Simulation summary

Calculations on MgTaCo4Ga2 [P4/mmm, #123] (uniaxially strained by +1.5% along [110]) with DFT (PBEsol) yield a density of states within about 0.2 eV of the Fermi level of 0.660 states/eV per atom, a spin polarisation near the Fermi level of 33.01 %, a largest spin moment on one atom of 0.266 μB, an energy relative to the unstrained cell of 0.717 meV/atom and a uniaxial stress, positive in tension of 1.139 GPa. With SCC-DFTB (tight binding), we obtain for Ag (+1.5% equibiaxial strain in (111), other strain components zero) a density of states within about 0.2 eV of the Fermi level of 0.345 states/eV per atom, a mean Fermi velocity of 11.53 10⁵ m/s, an energy relative to the unstrained cell of 6.040 meV/atom and a mean in-plane stress, positive in tension of 3.270 GPa. Calculations on EuAg2Si2 [I4/mmm, #139] (ε_biax = +0.8% in the (110) plane) with r2SCAN meta-GGA yield a density of states within about 0.2 eV of the Fermi level of 1.008 states/eV per atom, a spin polarisation near the Fermi level of 73.82 % and a largest spin moment on one atom of 6.408 μB. Calculations on Al4GaN4As [I-4m2, #119] (ε = +3% along [001], all other strain components zero) with r²SCAN+rVV10 yield a density of states within about 0.2 eV of the Fermi level of 0.108 states/eV per atom, an energy relative to the unstrained cell of 7.689 meV/atom and a uniaxial stress, positive in tension of 6.613 GPa. With DFT (PBEsol), we obtain for Cr [Im-3m] (-0.5% biaxial strain in the (001) plane) a density of states within about 0.2 eV of the Fermi level of 0.691 states/eV per atom, a mean Fermi velocity of 5.326 10⁵ m/s, an energy relative to the unstrained cell of 1.316 meV/atom and a mean in-plane stress, positive in tension of -2.966 GPa. Calculations on Ge3TeS3Se2 [P3m1, #156] with rev-vdW-DF2 yield a density of states within about 0.2 eV of the Fermi level of 0.316 states/eV per atom. With mBEEF, we obtain for Ag2Cu7 [P-31m, #162] (lattice fixed to that of Ni2Cu7) a density of states within about 0.2 eV of the Fermi level of 0.246 states/eV per atom. Calculations on NbNi5 [F-43m] with r2SCAN meta-GGA yield a density of states within about 0.2 eV of the Fermi level of 0.718 states/eV per atom.